Computed values

The (010) surface of Ni5As2 (space group Ibam) (11.2 Å film) was studied in DFT-LDA (remark: doubtful: it includes the strain energy of another functional's geometry), where its surface energy γ equals 2.06 J m⁻².
Within r2SCAN meta-GGA, the Na2PtS2 (010) surface (space group Immm, #71) (thickness t = 9.9 Å) is found to have a surface energy γ of 0.57 J m⁻².
the LaSbO4 (001) surface (space group C2/c, #15) (thickness t = 10.2 Å) was studied in PBEsol+D3(BJ) (remark: doubtful: it includes the strain energy of another functional's geometry), where its surface energy γ equals 1.44 J m⁻².
The (110) surface of Sc4AuSe3 (space group P2/c) (9.8 Å film) was studied in HISS (remark: doubtful: it includes the strain energy of another functional's geometry), where its surface energy γ equals 1.10 J m⁻².
Within rev-vdW-DF2, the BaAuSbSe3 (010) surface (space group P21/m, #11) (thickness t = 8.1 Å) (remark: doubtful: it includes the strain energy of another functional's geometry) is found to have a surface energy γ of 0.32 J m⁻².
the Ca2Cu4SiGe (10-10) surface (space group P-3m1, #164) (thickness t = 7.1 Å) was studied in optB88-vdW (remark: doubtful: it includes the strain energy of another functional's geometry), where its surface energy γ equals 1.24 J m⁻².
the Li3Ba2NbN4 (001) surface (space group C2/c, #15) (thickness t = 19.1 Å) was studied in r2SCAN meta-GGA, where its surface energy γ equals 0.93 J m⁻².
The (10-10) surface of Mg3Y3CuSi2 (space group P-62m) (12.4 Å film) was studied in HSE06 hybrid DFT (remark: doubtful: it includes the strain energy of another functional's geometry), where its surface energy γ equals 1.36 J m⁻².